Simulation summary

cinnabar-type HgO, Ir atom occupying a Hg lattice site, 8.33% Ir doping by DD-r2SCANH → theoretical gap between the highest occupied and lowest unoccupied levels 0.784 eV, M$_{tot}$ per cell 1 μB, largest on-site spin moment 0.592 μB
HgPbO3 (R-3), neutral Pb vacancy, 40-atom cell by HSE03 → theoretical gap between the highest occupied and lowest unoccupied levels 0.000 eV
Al$_6$BP$_7$ (R3m, no. 160), neutral missing Al atom (site 2 of 6), 42-atom supercell by HSE → theoretical gap between the highest occupied and lowest unoccupied levels 0.000 eV
CaScCuS2Te (Cmcm), neutral Te-on-Cu antisite, 36-atom cell by HSE → theoretical gap between the highest occupied and lowest unoccupied levels 0.000 eV
Cu2CdSnS3Se (Cm), neutral Sn-on-S antisite (site 1 of 2), 32-atom cell by LDA → theoretical gap between the highest occupied and lowest unoccupied levels 0.000 eV
cotunnite HfO2 (Pnma), Mo substituting for Hf, 1 in 8 by GGA-PBEsol → theoretical gap between the highest occupied and lowest unoccupied levels 0.775 eV
Sc2Zn2O5 (R3m), Pb substituting for Sc (5-fold site), 1 in 8 by HSE → theoretical gap between the highest occupied and lowest unoccupied levels 0.651 eV, M$_{tot}$ per cell 1 μB, largest on-site spin moment 0.210 μB
In$_4$NP$_3$ (Pmm2, no. 25), neutral missing In atom (next to 1 N), 32-atom supercell by r²SCAN → theoretical gap between the highest occupied and lowest unoccupied levels 0.000 eV
In$_3$Al$_3$PSb$_5$ (P3m1, no. 156), neutral antisite Sb on the In sublattice (next to 4 Sb), 36-atom supercell by LAK → theoretical gap between the highest occupied and lowest unoccupied levels 0.000 eV
In4N3P (Pm), neutral P interstitial, 32-atom cell by HSE → theoretical gap between the highest occupied and lowest unoccupied levels 0.595 eV, M$_{tot}$ per cell 1 μB, largest on-site spin moment 0.223 μB
ordered ZnSnP$_{0.5}$As$_{1.5}$ (C2, no. 5), Ge atom occupying a P lattice site, on 1 of 4 sublattice sites by SCAN+rVV10 → theoretical gap between the highest occupied and lowest unoccupied levels 0.000 eV
Sr$_3$TiO$_5$ (I4/mcm, no. 140), vanadium atom occupying a Ti lattice site, on 1 of 4 sublattice sites by EV93 → theoretical gap between the highest occupied and lowest unoccupied levels 0.334 eV
ordered InP$_{0.25}$As$_{0.5}$Sb$_{0.25}$ (P$\bar{4}$2m, no. 111), neutral antisite In on the P sublattice, 32-atom supercell by HSE → theoretical gap between the highest occupied and lowest unoccupied levels 0.000 eV
ordered Sn$_{0.3125}$Ge$_{0.3125}$Si$_{0.375}$ (P3m1, no. 156), neutral Sn self-interstitial, 48-atom supercell by SG4 → theoretical gap between the highest occupied and lowest unoccupied levels 0.000 eV
MgSn$_4$Te$_5$ (C2/m, no. 12), In atom occupying a Sn lattice site (site 2 of 2), on 1 of 12 sublattice sites by HSE → theoretical gap between the highest occupied and lowest unoccupied levels 0.000 eV
Cs3PoSe (P-6), Sb substituting for Po (site 2 of 2), 1 in 6 by PBE0 → theoretical gap between the highest occupied and lowest unoccupied levels 1.717 eV, M$_{tot}$ per cell 1 μB, largest on-site spin moment 0.451 μB
zinc-blende AlN, Pd atom occupying an Al lattice site, on 1 of 27 sublattice sites by DD-r2SCANH → theoretical gap between the highest occupied and lowest unoccupied levels 2.622 eV, M$_{tot}$ per cell 3 μB, largest on-site spin moment 1.203 μB
stannite Cu2ZnSiTe4 (I-42m), Bi substituting for Te, 1 in 16 by r²SCAN → theoretical gap between the highest occupied and lowest unoccupied levels 0.000 eV
SnGe$_2$N$_4$ (I$\bar{4}$2d, no. 122), Bi atom occupying a Sn lattice site, on 1 of 4 sublattice sites by r²SCAN → theoretical gap between the highest occupied and lowest unoccupied levels 0.000 eV
InCrO$_2$ (R$\bar{3}$m, no. 166) by N12-SX → theoretical gap between the highest occupied and lowest unoccupied levels 0.016 eV, largest on-site spin moment 2.780 μB
Ca2SnO4 (Pbam), Rh substituting for Ca, 1 in 8 by B3LYP → theoretical gap between the highest occupied and lowest unoccupied levels 2.925 eV, M$_{tot}$ per cell 3 μB, largest on-site spin moment 2.355 μB
Na$_3$LiWO$_5$ (P$\bar{1}$, no. 2), neutral antisite W on the Na sublattice (site 2 of 3), 40-atom supercell by DD-PBE0 → theoretical gap between the highest occupied and lowest unoccupied levels 3.180 eV, M$_{tot}$ per cell 1 μB
ordered In$_{0.875}$Ga$_{0.125}$As (I$\bar{4}$m2, no. 119), Sn atom occupying an In lattice site (site 3 of 3), on 1 of 14 sublattice sites by GGA-PBEsol → theoretical gap between the highest occupied and lowest unoccupied levels 0.000 eV
YbOBr (P4/nmm, no. 129) by mTASK (remark: 4f levels left out) → theoretical gap between the highest occupied and lowest unoccupied levels 6.852 eV
MgO$_8$Cl$_2$ (P2$_1$/c, no. 14), F atom occupying an O lattice site (site 4 of 4), on 1 of 32 sublattice sites by DD-PBE0 → theoretical gap between the highest occupied and lowest unoccupied levels 5.327 eV, M$_{tot}$ per cell 1 μB, largest on-site spin moment 0.211 μB
Sr$_2$PtH$_4$ (I4/mmm, no. 139), Co atom occupying a Pt lattice site, on 1 of 5 sublattice sites by HSE → theoretical gap between the highest occupied and lowest unoccupied levels 0.000 eV, M$_{tot}$ per cell 1 μB, largest on-site spin moment 1.581 μB
ordered Sc$_{0.25}$In$_{0.375}$Ga$_{0.375}$N (P3m1, no. 156), Cd atom occupying a Ga lattice site (site 1 of 3), on 1 of 12 sublattice sites by HSE (remark: doubtful: a missing or small moment may come from starting with too little spin, or none) → theoretical gap between the highest occupied and lowest unoccupied levels 0.000 eV
SrAlVO$_5$ (C2/c, no. 15), neutral missing O atom (4-fold site), 32-atom supercell by r2SCANh → theoretical gap between the highest occupied and lowest unoccupied levels 1.716 eV, M$_{tot}$ per cell 2 μB, largest on-site spin moment 1.237 μB
In$_2$GaAs$_2$Sb (P1, no. 1) by TASK → theoretical gap between the highest occupied and lowest unoccupied levels 0.161 eV
In5GaAs3Sb3 (Cm) by rev-vdW-DF2 → theoretical gap between the highest occupied and lowest unoccupied levels 0.000 eV
MgCuVO$_4$ (Cmcm, no. 63), P atom occupying an O lattice site (4-fold site), on 1 of 16 sublattice sites by r²SCAN → theoretical gap between the highest occupied and lowest unoccupied levels 0.226 eV
ordered GeS$_{0.25}$Se$_{0.25}$Te$_{0.5}$ (R3m, no. 160), neutral missing Te atom (site 1 of 2), 32-atom supercell by GGA-PBEsol → theoretical gap between the highest occupied and lowest unoccupied levels 0.096 eV